{"formula": "Ti2Te3S", "case": "two-dimensional crystal, biaxial in-plane strain ε = -3%", "xc": "DFT (PBE)", "calculated band gap [eV]": 0.00}
{"formula": "monoclinic GeSi3O8", "sg": "C2, no. 5", "case": "+0.5% (001) biaxial strain", "xc": "HSE06@PBE", "calculated band gap [eV]": 6.56}